Computed values

Within r2SCAN+rVV10, the reaction GeH4(g) → GeH3* + H* (dissociative adsorption; GeH3 goes to the Ga atom and H to the Si atom) at the two atoms of one dimer (bare Si and bare Ga) on clean Si(001)-(2×1) (lateral cell area of 2.36 nm²) is found to have a new Ge-Ga bond length in the product of 2.42 Å and a new H-Si bond length in the product of 1.49 Å.